With r²SCAN, we obtain for the Ba-Au-In compound BaAu5In (I-4m2) a Fermi-level density of states g(EF) in the presence of SOC of 0.24 per eV per atom.
With r²SCAN+rVV10, we obtain for C34H42Cl2N2 (P-1) an E_form of -0.10 eV atom⁻¹.
With r²SCAN, we obtain for ScZrTa2C4 (scandium zirconium tantalum carbide) (I4/mmm) a calculated band gap Eg of 0.00 eV.
With r²SCAN+rVV10, we obtain for Tl8HgS4 (thallium mercury sulfide) (R-3m) a ratio of absorption cross-section to particle volume for a small sphere suspended in water at wavelengths of 400 to 700 nm of 9.9 μm²/μm³ and a ratio of absorption cross-section to particle volume for a small sphere suspended in water at wavelengths of 700 to 1350 nm of 2.3 μm²/μm³.
With r²SCAN, we obtain for CaTa4O8 (calcium tantalum oxide) (Cm) a per-atom electron population of the occupied Ta(5d) states of 2.8, an occupied Ta 5d band center relative to the Fermi level of -5.75 eV, a per-atom electron population of the occupied O(2p) states of 4.9 and an occupied O 2p band center relative to the Fermi level of -6.53 eV.
Calculations on the Ba-Mg-Ir-Al compound BaMgIrAl2 (P4/mmm) with r²SCAN yield a mean ε2 over 800–2500 nm (interband only, no Drude term) of 7.3.
With r²SCAN, we obtain for the Ta-V-Ru compound Ta2VRu (P4/mmm) a magnitude of the V quadrupole coupling constant of 3.27 MHz, a highest NQR transition frequency for V of 0.701 MHz, a principal EFG component Vzz at the Ru site of 7.93 ×10²¹ V/m², a ruthenium electric field gradient (EFG) asymmetry parameter of 0.00, a magnitude of the Ru quadrupole coupling constant of 88.2 MHz and a highest NQR transition frequency for Ru of 26.5 MHz.
Calculations on the Y-Mg-Ag-Zn compound YMg2Ag4Zn (R-3m) with r²SCAN yield a principal EFG component Vzz at the Y site of -2.28 ×10²¹ V/m², an yttrium electric field gradient (EFG) asymmetry parameter of 0.00, a principal EFG component Vzz at the Mg site of 0.94 ×10²¹ V/m², a magnesium electric field gradient (EFG) asymmetry parameter of 0.00, a magnitude of the Mg quadrupole coupling constant of 4.50 MHz and a highest NQR transition frequency for Mg of 1.35 MHz.
With r²SCAN, we obtain for the Hf-Ta-Ru compound HfTa2Ru (Immm) a modulus of rigidity of 99.3 GPa, a Young's modulus of elasticity of 256 GPa, a Poisson's ratio of 0.29, a mass density of 15.2 g/cm3, a bulk modulus of 204 GPa and a universal anisotropy factor AU of 0.07.
With r²SCAN+rVV10 shifted to the HSE06 gap, we obtain for C15H12O7 (P-1) a long-wavelength refractive index of 1.73, an optical dielectric constant of 3.01, a refractive index at a wavelength of 589 nm of 1.78, a long-wavelength refractive-index anisotropy of 0.331, a Δn at 589 nm of 0.384 and a Vd of 19.
Calculations on SnLa4GeO (Cmcm) with r²SCAN yield a mean atomic volume of 28.7 Å^3/atom.
With r²SCAN, we obtain for the Ni-Ir compound NiIr (C2/m) a B0 of 271 GPa.
Calculations on AgRh2F11 (I4/mcm) with r²SCAN yield a fractional change in magnetic moment per fractional change in volume of 0.03 and a bulk modulus of 37.4 GPa.
Calculations on the Ca-Cu-Zn compound Ca2CuZn (R3m) with r²SCAN+rVV10 yield a ρλ along the worst axis of 15.9 ×10⁻¹⁶ Ω m².
Calculations on CaAc4Se7 (calcium actinium selenide) (Cm) with r²SCAN+rVV10 yield an energy above hull (E_hull) of 59 meV atom⁻¹, a cohesive energy of 5.36 eV atom⁻¹, a mass density of 6.53 g/cm3 and a DFT+SOC formation energy of -2.313 eV atom⁻¹.
Calculations on the Ti-Ta-Co compound Ti2TaCo (P4/mmm) with r²SCAN yield a Bader volume averaged over Ti sites of 10.8 Å³, a Bader volume averaged over Ta sites of 22.7 Å³ and a Bader volume averaged over Co sites of 17.4 Å³.
Calculations on Dy3Cu4Si4 (dysprosium copper silicide) (Immm) with r²SCAN yield a Bader volume averaged over Dy sites of 15.8 Å³, a Bader volume averaged over Cu sites of 14.2 Å³ and a Bader volume averaged over Si sites of 19.6 Å³.
Calculations on the La-Cd-In compound La2CdIn (Fm-3m) with r²SCAN yield an unscreened Drude ħω_p of 2.61 eV, a lowest plasmon frequency of 11.29 eV, a negative of the ratio of the real to the imaginary part of the permittivity at 633 nm of 0.09, a solar absorptivity of the opaque material of 41 %, a luminous transmittance of a 10 nm thick film of 22 % and a mean ε2 over 800–2500 nm (interband only, no Drude term) of 38.
Calculations on the Sr-Ca-Pd-Ga compound SrCaPdGa (Amm2) with r²SCAN yield a per-atom electron population of the occupied Pd(4d) states of 9.5, an occupied Pd 4d band center relative to the Fermi level of -3.14 eV, a per-atom electron population of the occupied Ga(4s) states of 1.6, an occupied Ga 4s band center relative to the Fermi level of -6.14 eV, a per-atom electron population of the occupied Ga(4p) states of 2.9 and an occupied Ga 4p band center relative to the Fermi level of -1.79 eV.
With r²SCAN+rVV10, we obtain for Sn-119 Mossbauer data on MnSn3Se4 (manganese tin selenide) (Cmmm) an average isomer shift relative to CaSnO3 or SnO2 of 3.73 mm/s.
Calculations on the Zr-Pd-Al compound Zr3Pd3Al2 (P6_3/mcm) with r²SCAN yield a per-atom electron population of the occupied Zr(4d) states of 2.9, an occupied Zr 4d band center relative to the Fermi level of -2.13 eV, a per-atom electron population of the occupied Pd(4d) states of 9.2, an occupied Pd 4d band center relative to the Fermi level of -4.11 eV, a per-atom electron population of the occupied Al(3p) states of 2.4 and an occupied Al 3p band center relative to the Fermi level of -3.40 eV.
Calculations on BaScP2O8 (P-3m1) with r²SCAN yield an E_form of -2.87 eV atom⁻¹.
With r²SCAN, we obtain for YPdCu4 (P-6m2) an Y 4d projected DOS at the Fermi level (states/eV per Y atom) of 1.07, a Pd 4d projected DOS at the Fermi level (states/eV per Pd atom) of 0.18 and a Cu 3d projected DOS at the Fermi level (states/eV per Cu atom) of 0.15.
With r²SCAN+U, we obtain for PtNiSbO6 (P4_2nm) a fractional change in magnetic moment per fractional change in volume of 0.00 and a bulk modulus of 208 GPa.